Computed values

| compound | space group | system | method | N(E) within ~0.2 eV of E_F [states/eV per atom] |
|---|---|---|---|---|
| hexagonal TiZrBSe | P-6m2, no. 187 | on the lattice of ZrTiCSe | HSE06 hybrid DFT | 0.378 |
| rhombohedral Sn2ZrTe6 | R-3, no. 148 | - | SCAN+rVV10 | 0.716 |